First-principles data

At the r2SCAN+rVV10 level, Cl6 H2 Ru1 (C2/c, no. 15) shows a nearest-neighbour H–Cl distance of 1.30 Å and a nearest-neighbour Ru–Cl distance of 2.24 Å. At the r²SCAN level, Ag4 Pd2 Sr1 (I4/mmm, no. 139) shows a NN Pd–Pd separation of 2.73 Å, a NN Ag–Ag separation of 2.76 Å and a nearest-neighbour Sr–Ag distance of 3.01 Å. At the r²SCAN level, Tb2CoGe2 (C2/m) shows a nearest-neighbour Co–Ge distance of 2.39 Å and a nearest-neighbour Tb–Ge distance of 2.94 Å. At the r2SCAN+rVV10 level, Na3VSe4 (P-43m) shows a nearest-neighbour V–Se distance of 2.29 Å and a nearest-neighbour Na–Se distance of 2.87 Å. According to r²SCAN, Al1 Fe6 Nb5 (Immm, no. 71) has a nearest-neighbour Nb–Fe distance of 2.59 Å and a nearest-neighbour Fe–Al distance of 2.64 Å. At the r²SCAN level, Sc2TaRu5Si2 (P4/mbm) shows a nearest-neighbour Ru–Si distance of 2.34 Å, a nearest-neighbour Ta–Ru distance of 2.66 Å and a nearest-neighbour Sc–Si distance of 2.78 Å. At the r2SCAN+rVV10 level, Ce1 Cl6 Hg1 K1 (P-31c, no. 163) shows a nearest-neighbour Hg–Cl distance of 2.68 Å, a nearest-neighbour Ce–Cl distance of 2.77 Å and a nearest-neighbour K–Cl distance of 3.10 Å. According to r²SCAN, O6 Pa1 Sb1 Tl2 (Fm-3m, no. 225) has a nearest-neighbour Sb–O distance of 2.01 Å, a nearest-neighbour Pa–O distance of 2.19 Å and a nearest-neighbour Tl–O distance of 2.97 Å. According to r²SCAN, Cu4 Ni3 (I4/mmm, no. 139) has a NN Ni–Ni separation of 2.42 Å, a nearest-neighbour Ni–Cu distance of 2.48 Å and a NN Cu–Cu separation of 2.49 Å. According to r²SCAN, Cu2 Ni1 Zn9 (P-1, no. 2) has a NN Zn–Zn separation of 2.56 Å, a nearest-neighbour Cu–Zn distance of 2.59 Å and a nearest-neighbour Ni–Zn distance of 2.60 Å. At the r²SCAN level, Bi3 Ga3 Sc10 (P-62m, no. 189) shows a nearest-neighbour Sc–Ga distance of 2.82 Å, a NN Sc–Sc separation of 2.83 Å and a nearest-neighbour Sc–Bi distance of 2.88 Å. At the r2SCAN+rVV10 level, O1 S4 Sr5 (I4, no. 79) shows a nearest-neighbour Sr–O distance of 2.47 Å and a nearest-neighbour Sr–S distance of 2.91 Å. At the r2SCAN+U level, Cu1 Ni2 O8 P2 (P-1, no. 2) shows a nearest-neighbour P–O distance of 1.51 Å, a nearest-neighbour Cu–O distance of 1.92 Å and a nearest-neighbour Ni–O distance of 2.00 Å. According to r²SCAN, Al1 Nb1 Ta6 (Cmmm, no. 65) has a nearest-neighbour Ta–Nb distance of 2.77 Å, a NN Ta–Ta separation of 2.84 Å and a nearest-neighbour Ta–Al distance of 2.85 Å. At the r²SCAN level, Ir2 Mg5 (P6_3/mmc, no. 194) shows a nearest-neighbour Mg–Ir distance of 2.58 Å. According to r²SCAN, Sc3NiSi2 (Pnma) has a nearest-neighbour Ni–Si distance of 2.33 Å and a nearest-neighbour Sc–Ni distance of 2.62 Å. According to r2SCAN+rVV10, TlVCl6 (R-3) has a nearest-neighbour V–Cl distance of 2.26 Å and a nearest-neighbour Tl–Cl distance of 3.30 Å. At the r2SCAN+rVV10 level, C16H24N6O10 (P-1) shows a nearest-neighbour H–O distance of 0.98 Å, a nearest-neighbour H–N distance of 1.01 Å, a nearest-neighbour C–H distance of 1.08 Å, a nearest-neighbour O–N distance of 1.23 Å, a nearest-neighbour C–O distance of 1.26 Å and a nearest-neighbour C–N distance of 1.36 Å. At the r²SCAN level, Fr2 H6 Pd1 (Fm-3m, no. 225) shows a nearest-neighbour Pd–H distance of 1.63 Å and a nearest-neighbour Fr–H distance of 3.31 Å. At the r²SCAN level, Bi2 C1 Sc2 Ti2 (I4/mmm, no. 139) shows a nearest-neighbour Ti–C distance of 2.16 Å, a nearest-neighbour Sc–C distance of 2.25 Å and a nearest-neighbour Sc–Bi distance of 3.05 Å. According to r²SCAN, Cu1 P1 Y2 (Amm2, no. 38) has a nearest-neighbour Cu–P distance of 2.48 Å, a nearest-neighbour Y–P distance of 2.90 Å and a nearest-neighbour Y–Cu distance of 2.92 Å. At the r2SCAN+rVV10 level, Au1 Ga1 La2 Se5 (Cmc2_1, no. 36) shows a nearest-neighbour Ga–Se distance of 2.41 Å, a nearest-neighbour Au–Se distance of 2.48 Å and a nearest-neighbour La–Se distance of 3.01 Å. According to r²SCAN, CuZnRuO4 (Imma) has a nearest-neighbour Cu–O distance of 1.95 Å, a nearest-neighbour Zn–O distance of 1.96 Å and a nearest-neighbour Ru–O distance of 2.00 Å. According to r2SCAN+U, At1 Mg1 Na1 Ni1 O6 (P312, no. 149) has a nearest-neighbour At–O distance of 2.01 Å, a nearest-neighbour Mg–O distance of 2.07 Å, a nearest-neighbour Ni–O distance of 2.09 Å and a nearest-neighbour Na–O distance of 2.56 Å. According to r2SCAN+rVV10, U2HfS6 (C2/m) has a nearest-neighbour Hf–S distance of 2.53 Å and a nearest-neighbour U–S distance of 2.68 Å. At the r²SCAN level, Eu4 K2 Na2 Nb2 O13 (C2/c, no. 15) shows a nearest-neighbour Nb–O distance of 1.84 Å, a nearest-neighbour Na–O distance of 2.26 Å, a nearest-neighbour Eu–O distance of 2.34 Å and a nearest-neighbour K–O distance of 2.80 Å. At the r²SCAN level, Ag2 Mg1 Sc8 (C2/m, no. 12) shows a nearest-neighbour Sc–Ag distance of 2.83 Å and a nearest-neighbour Sc–Mg distance of 2.99 Å. According to r2SCAN+rVV10, C2H3K2O5P (P2_1/c, no. 14) has a nearest-neighbour H–O distance of 1.03 Å, a nearest-neighbour H–C distance of 1.09 Å, a nearest-neighbour C–O distance of 1.25 Å, a nearest-neighbour P–O distance of 1.50 Å and a nearest-neighbour K–O distance of 2.65 Å. At the r²SCAN level, Li3 Sc2 Se6 U1 (C2/m, no. 12) shows a nearest-neighbour Li–Se distance of 2.70 Å, a nearest-neighbour Sc–Se distance of 2.74 Å and a nearest-neighbour U–Se distance of 2.90 Å. According to r2SCAN+U, Ba2 Co3 F10 (C2/m, no. 12) has a nearest-neighbour Co–F distance of 1.97 Å and a nearest-neighbour Ba–F distance of 2.62 Å. At the r²SCAN level, Au3 Pd4 (Immm, no. 71) shows a NN Pd–Pd separation of 2.80 Å and a nearest-neighbour Pd–Au distance of 2.81 Å. At the r²SCAN level, BaNi5InP2 (P4/mmm) shows a nearest-neighbour Ni–P distance of 2.18 Å, a nearest-neighbour Ni–In distance of 2.60 Å and a nearest-neighbour Ba–P distance of 3.42 Å.